Calculated properties

compound; space group; case; experiment; theory; remark; result
BaAg2F8; No. 97; -; -; TASK; -; "calculated widest gap near the Fermi level 2.390 eV; calculated gap between filled and empty levels 2.390 eV"
GeSe2; C2/m; P substituting for Se, 1 in 24; undoped GeSe2 (amorphous, glass): optical gap 2.24 eV (approximate); DD-r²SCANH; -; "calculated widest gap near the Fermi level 2.122 eV; calculated gap between filled and empty levels 2.122 eV; net spin moment of the cell 1 μB; largest spin moment on one atom 0.376 μB"
BaSrTiS4; No. 11; bismuth incorporated on the strontium sublattice, 1 of 4 replaced; -; vdW-DF2; -; "calculated widest gap near the Fermi level 1.631 eV; calculated gap between filled and empty levels 0.395 eV"
NaZnAsO4 (sodium zinc arsenate); No. 82; mercury incorporated on the zinc sublattice, 1 of 5 replaced; -; RS-DDH; -; "calculated widest gap near the Fermi level 5.766 eV; calculated gap between filled and empty levels 5.766 eV"
beta-cristobalite SiO2; I-42d; Te substituting for Si, 1 in 8; undoped SiO2 (amorphous, fused silica): band gap 8.9 eV; r²SCAN+rVV10; -; "calculated widest gap near the Fermi level 4.554 eV; calculated gap between filled and empty levels 4.554 eV"
tetragonal silicon disulfide; No. 122; manganese incorporated on the silicon sublattice, 1 of 8 replaced; -; PBEsol; -; "calculated widest gap near the Fermi level 0.618 eV; calculated gap between filled and empty levels 0.000 eV"
Sc2InAlN4; No. 65; cadmium incorporated on the scandium sublattice, 1 of 8 replaced; -; revTPSS; -; "calculated widest gap near the Fermi level 1.231 eV; calculated gap between filled and empty levels 0.000 eV"
BaCoS2O8; No. 12; -; -; PBEsol; doubtful; calculated widest gap near the Fermi level 0.883 eV
GaAl5As4Sb2; No. 3; -; -; HSE06; -; "calculated widest gap near the Fermi level 1.429 eV; calculated gap between filled and empty levels 1.429 eV"
RbTlS5; No. 8; -; -; HSE06; -; "calculated widest gap near the Fermi level 2.539 eV; calculated gap between filled and empty levels 2.539 eV"
SnPSe3; No. 14; -; band gap 1.73 eV (single crystal); r²SCAN0; -; "calculated widest gap near the Fermi level 3.255 eV; calculated gap between filled and empty levels 3.255 eV"
stannite Cu2CdSiTe4; I-42m; Sn substituting for Te, 1 in 16; -; TASK; -; "calculated widest gap near the Fermi level 0.444 eV; calculated gap between filled and empty levels 0.000 eV"
WMo3Se7Te; No. 6; neutral tungsten-on-molybdenum antisite defect (next to 6 Se), 24-site supercell; -; r²SCAN+rVV10; -; "calculated widest gap near the Fermi level 0.956 eV; calculated gap between filled and empty levels 0.956 eV"
trirutile Ta2VO6; -; tellurium incorporated on the tantalum sublattice, 1 of 8 replaced; -; HSE06; not the ground state; "calculated widest gap near the Fermi level 0.424 eV; calculated gap between filled and empty levels 0.268 eV; net spin moment of the cell 11 μB; largest spin moment on one atom 2.538 μB"
Rb2HgC4N4; Fd-3m; -; -; DD-r²SCANH; -; "calculated widest gap near the Fermi level 10.20 eV; calculated gap between filled and empty levels 10.20 eV"
Bi3Sb3Se2Te7; No. 8; -; -; rVV10; -; "calculated widest gap near the Fermi level 0.220 eV; calculated gap between filled and empty levels 0.220 eV"